crystal, space group, case, theory, remark, result
tetragonal LaNbO4, -, "(0 0 1) surface plane, 5.8 Å thick layer", optB88-vdW, doubtful: it includes the strain energy of another functional's geometry, surface energy 0.93 J/m²
WMoS2Se2, "Pm, #6", "nanosheet, 2L", r2SCAN+rVV10, doubtful, ionization potential 5.98 eV